Simulation summary

TaMn (I41/amd, tetragonal) was studied in DFT-r2SCAN, where its mass density equals 12.78 g/cc, its formation energy ΔEcp relative to the most competing phases equals 120 meV/atom, its E_coh per atom equals 5.60 eV per atom and its density of states at the Fermi level equals 0.59 per eV per atom.
Within DFT-r2SCAN, Hf3O4 (P21, monoclinic) is found to have a mass density of 10.99 g/cc, a formation energy ΔEcp relative to the most competing phases of 75 meV/atom, an E_coh per atom of 7.54 eV per atom and a density of states at the Fermi level of 0.07 per eV per atom.
Within r2SCAN+rVV10, Au2SbI (P4/nmm) (no spin) is found to have a mass density of 8.63 g/cc, an E_coh per atom of 2.78 eV per atom and a density of states at the Fermi level of 0.375 per eV per atom.
Within r2SCAN+U, lithium manganese dioxide (I41/a, tetragonal) is found to have a mass density of 4.31 g/cc and a formation energy ΔEcp relative to the most competing phases of 16 meV/atom. Experiment gives LiMnO2 (orthorhombic, Pmmn) a density of 4.2 g/cm³.
CuSc3O6 (P2/c, monoclinic) was studied in DFT-r2SCAN, where its mass density equals 4.50 g/cc, its formation energy ΔEcp relative to the most competing phases equals 71 meV/atom and its E_coh per atom equals 6.28 eV per atom.
Within r2SCAN+rVV10, Se4Br2 (C2, monoclinic) is found to have a mass density of 4.54 g/cc, a formation energy ΔEcp relative to the most competing phases of 15 meV/atom and an E_coh per atom of 2.34 eV per atom.
Ga2AlB3 (P-1, triclinic) was studied in DFT-r2SCAN, where its mass density equals 4.38 g/cc, its formation energy ΔEcp relative to the most competing phases equals 99 meV/atom, its E_coh per atom equals 4.58 eV per atom and its density of states at the Fermi level equals 0.25 per eV per atom.
Within DFT-r2SCAN, KCu2Cl4F (P-1) is found to have a mass density of 2.87 g/cc, a formation energy ΔEcp relative to the most competing phases of 13 meV/atom and an E_coh per atom of 3.18 eV per atom.
Within DFT-r2SCAN, YFeCo4 (F-43m, cubic) is found to have a mass density of 7.75 g/cc, a formation energy ΔEcp relative to the most competing phases of 149 meV/atom, an E_coh per atom of 4.63 eV per atom and a density of states at the Fermi level of 1.02 per eV per atom.
BaAu2NbS4 (P-1, triclinic) was studied in DFT-r2SCAN, where its mass density equals 6.30 g/cc, its formation energy ΔEcp relative to the most competing phases equals 54 meV/atom and its E_coh per atom equals 4.49 eV per atom.
W2S5 (P3, trigonal) was studied in r2SCAN+rVV10, where its mass density equals 6.60 g/cc, its formation energy ΔEcp relative to the most competing phases equals 17 meV/atom and its E_coh per atom equals 5.37 eV per atom.
Mn3InGaAs4 (Cmmm) was studied in r2SCAN+rVV10, where its mass density equals 6.47 g/cc, its formation energy ΔEcp relative to the most competing phases equals 287 meV/atom, its E_coh per atom equals 3.27 eV per atom and its density of states at the Fermi level equals 0.45 per eV per atom.
Within r2SCAN+rVV10, NbMoMn3P5 (P-6m2, hexagonal) is found to have a mass density of 5.99 g/cc, a formation energy ΔEcp relative to the most competing phases of 19 meV/atom, an E_coh per atom of 4.80 eV per atom and a density of states at the Fermi level of 0.44 per eV per atom.
RuIrTeO6 (P21, monoclinic) was studied in r2SCAN+rVV10, where its mass density equals 7.82 g/cc, its formation energy ΔEcp relative to the most competing phases equals 58 meV/atom, its E_coh per atom equals 4.83 eV per atom and its density of states at the Fermi level equals 0.15 per eV per atom.
BaScInTe4 (I-4, tetragonal) was studied in r2SCAN+rVV10, where its mass density equals 5.04 g/cc, its formation energy ΔEcp relative to the most competing phases equals 156 meV/atom and its E_coh per atom equals 3.89 eV per atom.
In2B (C2, monoclinic) was studied in DFT-r2SCAN, where its mass density equals 6.37 g/cc, its E_coh per atom equals 3.61 eV per atom and its density of states at the Fermi level equals 0.30 per eV per atom.